DFT results

Task: estimate the PET-MAD-S 1.6 (machine-learned potential) result for Ba2SrPbTeS3 [Pm, monoclinic].
Answer: bulk modulus 40 GPa